crystal; symmetry; system; theory; remark; enthalpy of formation [eV per atom]
Cu8Fe; I4/mmm, tetragonal; -; HSE06 hybrid DFT; "not the ground state; doubtful: it includes the strain energy of another functional's geometry"; 0.1
Ga2CuBa; Cmcm, orthorhombic; -; PET-MAD-S 1.6 (machine-learned potential); -; -0.4
Cr3CN; Cmcm, orthorhombic; -; AM05; doubtful: it includes the strain energy of another functional's geometry; -0.4
WU2; I4/mmm, tetragonal; -; r²SCAN+SOC; doubtful: it includes the strain energy of another functional's geometry; 0.2
ordered Ga2S2Te0.25Se0.75; Pmm2, orthorhombic; -; HSE06 hybrid DFT; -; -0.7
Zr2Zn2GaAl; P-6m2; -; HSE06 hybrid DFT; doubtful: it includes the strain energy of another functional's geometry; -0.5
Cu7Ni2; P-62m, hexagonal; -; PET-OMat-S (machine-learned potential); -; 0.1
V2MnS6; C2/m, monoclinic; freestanding sheet, number of layers: 1; optPBE-vdW; doubtful: it includes the strain energy of another functional's geometry; -0.8